{"compound": "BiSb3S2Se4", "space_group": "Pm, monoclinic", "method": "r2SCAN+D3(BJ)+SOC", "energy relative to the composition-weighted average of Sb2SSe2 and Bi2SSe2 in their R3m forms [meV atom⁻¹]": -2.965}